First-principles data

With WC, we obtain for a neutral vacancy on the arsenic sublattice (8-fold site) in RbZn₄As₃ in P4/mmm (32-atom simulation cell) a calculated gap between filled and empty levels of 0.000 eV.
Calculations on AgInSe₂ (silver indium selenide) in R3̄m with N12 yield a calculated gap between filled and empty levels of 0.000 eV.
Calculations on HgGa₄As₄Se in R3m with LDA yield a calculated gap between filled and empty levels of 0.000 eV.
With LDA, we obtain for Ta substituting for Y in YAuO in P4/nmm (1 in 8) a calculated gap between filled and empty levels of 0.000 eV.
With PBEsol, we obtain for N substituting for O (site 1 of 3) in Sr2CoReO6 in P21/c (1 in 24) (remark: not the ground state) a calculated gap between filled and empty levels of 0.000 eV.
With HSE06, we obtain for a bromine atom occupying a sulfur lattice site in Sc₃CrS₆ in R3̄ (Br doping level: 4.17%) a calculated gap between filled and empty levels of 0.927 eV, a net spin moment of the cell of 13 μB and a largest spin moment on one atom of 3.523 μB.
With HSE06, we obtain for a neutral Sr interstitial in Ba5Sr2Au2 in P-3m1 (36-atom cell) a calculated gap between filled and empty levels of 0.000 eV.
Calculations on an iron atom occupying a tin lattice site (7-fold site) in Ru₃Sn₇ in Im3̄m (substitution level 1/28) with HSE06 (remark: doubtful) yield a calculated gap between filled and empty levels of 0.128 eV and a net spin moment of the cell of 4 μB.
Calculations on a neutral vacancy on the oxygen sublattice (site 3 of 4) in MgNiP₂O₇ in C2 (33-atom simulation cell) with HSE06 yield a calculated gap between filled and empty levels of 3.717 eV, a net spin moment of the cell of 6 μB and a largest spin moment on one atom of 1.782 μB.
With HSE06, we obtain for Cr substituting for Cu in Cu3N in Pm-3m (8.33% Cr) a calculated gap between filled and empty levels of 0.198 eV and a net spin moment of the cell of 4.999 μB.
With HSE06, we obtain for a silicon atom occupying a zinc lattice site in stannite-type copper zinc germanium selenide (substitution level 1/4) a calculated gap between filled and empty levels of 0.000 eV.
With PBEsol, we obtain for an indium atom occupying a cadmium lattice site (site 3 of 3) in CdHgTe₂ in P3m1 (substitution level 1/9) a calculated gap between filled and empty levels of 0.000 eV.
Calculations on a neutral In vacancy (site 2 of 2) in Sc5In2GaN8 in Cm (32-atom cell) with PBE0 yield a calculated gap between filled and empty levels of 0.000 eV and a largest spin moment on one atom of 0.442 μB.
With DD-RSH-CAM, we obtain for a neutral vacancy on the oxygen sublattice (next to 3 Fe and 1 Zr) in Fe₂ZrO₅ in Cmcm (48-atom simulation cell) a calculated gap between filled and empty levels of 2.166 eV, a net spin moment of the cell of 2 μB and a largest spin moment on one atom of 4.330 μB.
With TM, we obtain for an antimony atom occupying a nitrogen lattice site in beta-TaNO (substitution level 1/16) a calculated gap between filled and empty levels of 0.686 eV.
Calculations on a neutral Cr vacancy (site 1 of 2) in Ag2Cr3TaS8 in P2/m (28-atom cell) with BLYP (remark: not the ground state) yield a calculated gap between filled and empty levels of 0.000 eV.